Simulation summary

GeSb2Se2Te2, nanosheet, under an in-plane biaxial strain of +3.6%
functional: GLLB-SC
average electron effective mass: 0.13 m_0

fergusonite YNbO4 (C2/c), +2.25% uniaxial strain along [001], other dimensions held
functional: vdW-DF
remark: doubtful
average electron effective mass: 2.23 m_0

Rb6BiAs (P4/mmm), at 6 GPa
functional: PBE+D3
average electron effective mass: 0.16 m_0

AuCuO (Cmme, No. 67)
functional: PBE+U
average electron effective mass: 0.55 m_0

SnSi5 (Cmc21, No. 36)
functional: DFT-LDA
remark: doubtful: the gap is so narrow that the bands may be inverted
average electron effective mass: 0.24 m_0

BaPbZr2O6 (Amm2, No. 38)
functional: PBEsol+U
average electron effective mass: 0.64 m_0

Ge2Ga2O5 (P-3m1, No. 164), P = 1 GPa
functional: DFT-LDA
average electron effective mass: 0.96 m_0

Ti2N2O (Cmc21, No. 36)
functional: GGA-PBE
remark: doubtful: the k-points may have missed a band edge, or a crossing of bands
average electron effective mass: 0.94 m_0

gadolinium aluminate (GdAlO3) (P3m1, No. 156)
functional: DFT-LDA
average electron effective mass: 0.35 m_0

Zn10SSe8Te (Cm, No. 8), under biaxial strain of -1% in the (001) plane
functional: GGA-PBEsol
average electron effective mass: 0.10 m_0

Na2BiNbO6 (R3, No. 146)
functional: GGA-PBE
average electron effective mass: 0.60 m_0

SrCaHf2O6 (I-42m, No. 121), under biaxial strain of -2.4% in the (001) plane
functional: GGA-PBEsol
average electron effective mass: 0.93 m_0

hafnium titanate (HfTiO4) (P-4m2, No. 115)
functional: GGA-PBEsol
remark: doubtful
average electron effective mass: 1.03 m_0

CdSc2S4 (Ama2, No. 40)
functional: DFT-LDA
average electron effective mass: 1.13 m_0

GeSi5 (P3m1), +2% uniaxial strain along [0001], other dimensions held
functional: GFN1-xTB (tight binding)
average electron effective mass: 0.32 m_0

β-manganese pyrovanadate (C2/m, No. 12), uniaxial [100] strain of +3%, laterally clamped
functional: r²SCAN
remark: doubtful
average electron effective mass: 1.49 m_0

Ba2HfTiO6 (Fm-3m)
functional: GGA-PBE
average electron effective mass: 0.64 m_0

Ga5AlAs6 (Cm)
functional: DFT-LDA
average electron effective mass: 0.02 m_0

Cd3SnS2Se2 (P3m1, No. 156)
functional: PBEsol+U
average electron effective mass: 0.21 m_0

Ba2SrTi3O9 (Cm), +0.5% biaxial strain in the (001) plane
functional: r²SCAN
average electron effective mass: 0.95 m_0

Ga4P3As (Amm2, No. 38)
functional: r²SCAN
remark: doubtful: the result may have an error that comes from the set-up or the analysis
average electron effective mass: 0.24 m_0

CdMgSSe (P3m1, No. 156)
functional: GGA-PBE
average electron effective mass: 0.16 m_0

CdMgZn2Se2Te2 (Cmm2, No. 35)
functional: GGA-PBE
average electron effective mass: 0.10 m_0

MgSn5O6 (P4mm, No. 99), under biaxial strain of +1.2% in the (001) plane
functional: PBE+D3(BJ)
average electron effective mass: 0.34 m_0